Computed values

According to r2SCAN+rVV10, an N atom (in C2CoNO3; bonded to O and Co) of the adsorbed product of the step Co(CO)3(NO) → Co(CO)2(NO)* + CO on (0001) surface of β-Si₃N₄ with NH₂ and NH coverages of 6.0 and 6.0 nm⁻² (surface coverage 0.67 nm⁻²) (remark: the product may have lower forms) has a d(N–O) of 1.17 Å, a d(N–Co) of 1.63 Å and a height along the surface normal, measured from the adsorbate-free slab's topmost heavy atom of 2.0 Å.

According to RPBE at r2SCAN's lattice, the N-Al pair (NO–AlIn) in bixbyite indium oxide in Ia3̄ (C1 geometry, q = +2) has a N-O bond distance at the defect site of 1.386 Å and a ⟨d(Al–O)⟩ over 2 O neighbors of the defect Al of 1.875 Å.

According to r2SCAN+rVV10, an N atom (in NO; bonded to O, and to 2 Si of the surface) of reacted NO (inserted into a surface Si-Si bond) on Si(100)-(2×1), with one H on each dimer atom (coverage 0.85 per nm²) (remark: other products may be lower) has a d(N–O) of 1.31 Å, a d(N–Si_surf) of 1.80 Å and a height along the surface normal, measured from the adsorbate-free slab's topmost heavy atom of 0.8 Å.